DFT results

r2SCAN gives Rb4RuO4 (C2/m) a distance between the nearest ruthenium and oxygen atoms of 1.89 angstrom and a distance between the nearest rubidium and oxygen atoms of 2.75 angstrom.
r²SCAN+rVV10 gives BaYMnSe4 (P-1) a distance between the nearest manganese and selenium atoms of 2.42 angstrom, a distance between the nearest yttrium and selenium atoms of 2.89 angstrom and a distance between the nearest barium and selenium atoms of 3.19 angstrom.
r2SCAN gives HgNp(PO4)2 (C2/m) a distance between the nearest phosphorus and oxygen atoms of 1.53 angstrom, a distance between the nearest mercury and oxygen atoms of 2.01 angstrom and a distance between the nearest neptunium and oxygen atoms of 2.21 angstrom.
r2SCAN gives cubic Laves phase erbium dialuminide an Al–Al nearest-neighbor distance of 2.75 angstrom and a distance between the nearest erbium and aluminum atoms of 3.23 angstrom.
r2SCAN gives CaMgIn6 (P4/mmm) an In–In nearest-neighbor distance of 3.22 angstrom, a distance between the nearest magnesium and indium atoms of 3.22 angstrom and a distance between the nearest calcium and indium atoms of 3.32 angstrom.
r²SCAN+rVV10 gives C3H8N4O2S (P21/c) a distance between the nearest hydrogen and nitrogen atoms of 1.02 angstrom, a distance between the nearest carbon and hydrogen atoms of 1.11 angstrom, a distance between the nearest carbon and oxygen atoms of 1.25 angstrom, a distance between the nearest carbon and nitrogen atoms of 1.32 angstrom and a distance between the nearest carbon and sulfur atoms of 1.68 angstrom.
r2SCAN predicts that V4ZnC2As (P-6m2) has a distance between the nearest vanadium and carbon atoms of 2.01 angstrom, a distance between the nearest vanadium and arsenic atoms of 2.50 angstrom and a distance between the nearest vanadium and zinc atoms of 2.74 angstrom.
r2SCAN gives CsSc2F7 (Cmmm) a distance between the nearest scandium and fluorine atoms of 2.06 angstrom and a distance between the nearest cesium and fluorine atoms of 2.93 angstrom.
r²SCAN+rVV10 predicts that CdInPuCl6 (P-31c) has a distance between the nearest cadmium and chlorine atoms of 2.64 angstrom, a distance between the nearest plutonium and chlorine atoms of 2.73 angstrom and a distance between the nearest indium and chlorine atoms of 3.12 angstrom.
r2SCAN gives LiMgPtAl (F-43m) a distance between the nearest lithium and aluminum atoms of 2.68 angstrom, a distance between the nearest lithium and magnesium atoms of 2.68 angstrom and a distance between the nearest magnesium and platinum atoms of 2.68 angstrom.
r2SCAN gives La3Pt3Ga (C2/m) a distance between the nearest platinum and gallium atoms of 2.50 angstrom and a distance between the nearest lanthanum and platinum atoms of 3.00 angstrom.
r²SCAN+U predicts that CaY3Mn4O12 (Pm) has a distance between the nearest manganese and oxygen atoms of 1.91 angstrom, a distance between the nearest yttrium and oxygen atoms of 2.25 angstrom and a distance between the nearest calcium and oxygen atoms of 2.30 angstrom.